DFT results

Within PET-OMAD-S (machine-learned potential), Ta5V2 (No. 139) (remark: without LO-TO splitting) is found to have a maximum zone-center phonon frequency (no LO-TO splitting) of 237 cm⁻¹.
Within GGA-PBEsol, Ba4Pd4Li3AuZn4 (No. 160) (remark: without LO-TO splitting) is found to have a maximum zone-center phonon frequency (no LO-TO splitting) of 357 cm⁻¹.
Within SevenNet-0 (machine-learned potential), PdPt2Ni8 (No. 12) (remark: without LO-TO splitting) is found to have a maximum zone-center phonon frequency (no LO-TO splitting) of 244 cm⁻¹.
Within PET-OMat-S (machine-learned potential), Nb3InC (No. 63) (remark: without LO-TO splitting) is found to have a maximum zone-center phonon frequency (no LO-TO splitting) of 650 cm⁻¹.
Pb2HgSTeSe (No. 8) was studied in GGA-PBEsol (remark: without LO-TO splitting), where its maximum zone-center phonon frequency (no LO-TO splitting) equals 200 cm⁻¹.
In4CdS3 (No. 13) was studied in PET-OMAD-S (machine-learned potential) (remark: without LO-TO splitting), where its maximum zone-center phonon frequency (no LO-TO splitting) equals 200 cm⁻¹.
Ta4CdC2As (P-6m2) was studied in SevenNet-0 (machine-learned potential) (remark: without LO-TO splitting), where its maximum zone-center phonon frequency (no LO-TO splitting) equals 498 cm⁻¹.
Within MACE-MPA-0 (machine-learned potential), TiMo5Ir2 (No. 115) (remark: without LO-TO splitting) is found to have a maximum zone-center phonon frequency (no LO-TO splitting) of 226 cm⁻¹.
Ir7Ni2 (P-31m) was studied in MACE-MPA-0 (machine-learned potential) (remark: without LO-TO splitting), where its maximum zone-center phonon frequency (no LO-TO splitting) equals 196 cm⁻¹.
Within MACE-MPA-0 (machine-learned potential), Sr4CuO5 (No. 87) (remark: without LO-TO splitting) is found to have a maximum zone-center phonon frequency (no LO-TO splitting) of 395 cm⁻¹.
Ti2SiBiTe2 (P-4m2) was studied in rVV10 (remark: without LO-TO splitting), where its maximum zone-center phonon frequency (no LO-TO splitting) equals 252 cm⁻¹.
Hf2V2SiGe (No. 107) was studied in PET-OMat-S (machine-learned potential) (remark: without LO-TO splitting), where its maximum zone-center phonon frequency (no LO-TO splitting) equals 359 cm⁻¹.